Computed values

[r2SCAN+DMFT at 600 K with a fixed double counting] ScMn6Sn4Ge2 (P6/mmm): resistivity's change with a tenth of the assumed scattering rate = 1 %, paramagnet's power factor at 600 K by DMFT = 0.1 μW/(cm K²), paramagnet's electronic thermal conductivity at 600 K by DMFT = 6.4 W/(m K)
[r2SCAN+rVV10] ordered Mg2Ge0.5Si0.5 (R-3m): volume = 21.2 Å³/atom
[G0W0 with the Bethe-Salpeter equation (from r2SCAN)] CaSc2O4 (Pnma): computed optical gap by G0W0 and the Bethe-Salpeter equation = 5.59 eV, energy of the lowest direct exciton by G0W0 and the Bethe-Salpeter equation = 5.59 eV, computed binding energy of the exciton that the optical gap counts = 0.49 eV
[DFT (r2SCAN)] TlAgS (Pnma), (100)-oriented surface: surface energy = 0.22 J/m2
[DFT (r2SCAN)] Ag2HgSiSe2S2 (Pmn21), (230) surface (remark: perhaps lowered by a distortion): surface energy = 0.21 J/m2
[DFT (r2SCAN)] Ca4PBr5 (C2/m): energy of formation = -2.13 eV/atom
[G0W0 with spin-orbit coupling] AlTe (P63/mmc): computed band gap = 1.88 eV
[linear response in r2SCAN] Ti3C2N (Immm): electron-phonon coupling λ in r2SCAN = 0.38
[r2SCAN+rVV10] AgCuHgGeTe4 (I-4), temperature: 150 (remark: without scattering by electrons): lattice thermal conductivity in its best direction at 150 K by the Boltzmann equation in r2SCAN = 3.00 W/(m K), mean lattice thermal conductivity with one isotope of each element at 150 K by the Boltzmann equation in r2SCAN = 3.02 W/(m K), lattice thermal conductivity along a at 150 K by the Boltzmann equation in r2SCAN = 3.00 W/(m K), lattice thermal conductivity along b at 150 K by the Boltzmann equation in r2SCAN = 3.00 W/(m K), lattice thermal conductivity along c at 150 K by the Boltzmann equation in r2SCAN = 2.97 W/(m K)
[DFT (r2SCAN)] BeZnGe2As4 (I-4): volume = 21.1 Å³/atom
[Boltzmann equation in r2SCAN, with Cd's mass set to 200.6] CdZn2S3 (Cmc21), temperature: 300, mass of: Cd, mass: 200.6: mean lattice thermal conductivity at 300 K by the Boltzmann equation in r2SCAN, with one element's mass changed = 8.11 W/(m K), lattice thermal conductivity in its best direction at 300 K by the Boltzmann equation in r2SCAN, with one element's mass changed = 8.27 W/(m K), lattice thermal conductivity in its worst direction at 300 K by the Boltzmann equation in r2SCAN, with one element's mass changed = 7.96 W/(m K), ratio of the best direction's lattice thermal conductivity to the worst's at 300 K by the Boltzmann equation in r2SCAN, with one element's mass changed = 1.04, mean lattice thermal conductivity with one isotope of each element at 300 K by the Boltzmann equation in r2SCAN, with one element's mass changed = 8.39 W/(m K), mean width of the phonons, as a share of their frequency, at 300 K by the Boltzmann equation in r2SCAN, with one element's mass changed = 1.10 %
[DFT (r2SCAN)] orthorhombic GdInO3: density = 8.05 g/cm³, energy above competing phases = 26 meV/atom, cohesive energy = 5.75 eV/atom